Calculated properties

| Crystal | System | Theory | Remark | Result |
|---|---|---|---|---|
| gas-phase Cl⁺ formation via e⁻ + ScCl → Sc + Cl⁺ + 2e⁻ | - | CCSD(T)//ωB97X-D3(BJ) | not checked against measurements; a ground state's spin is unsure | thermochemical threshold energy at 0 K 17.44 eV |
| gas-phase addition MoO2(acac)2 + SiH4 → MoH(O)(SiH3O)(acac)2 | acac: acetylacetonate | PBE0-D3(BJ)//ωB97X-D3(BJ) | not checked against measurements | reaction enthalpy at 298 K -12.3 kJ/mol |
| Heusler LuNi2Sn | r²SCAN geometry | HSE06 hybrid DFT | - | ballistic conductance per area (across the (001) plane) 0.528 ×10¹⁵ S/m²; ballistic conductance per area (across the (110) plane) 0.574 ×10¹⁵ S/m²; ballistic conductance per area (across the (111) plane) 0.596 ×10¹⁵ S/m² |
| α-SiO2(0001) (quartz) bearing 9.7 geminal Si-OH groups per nm² | ordered monolayer of the silanetriol C6H7F9O3Si (O-H* + R-Si(OH)3 → O-Si(OH)2R* + H2O, R = 1H,1H,2H,2H-perfluorohexyl) | rev-vdW-DF2 | this kind of calculation missed its lab check; the silanes aren't cross-linked | packing density with the lowest energy per molecule (out of 2.44 and 3.25) 2.44 molecules/nm² |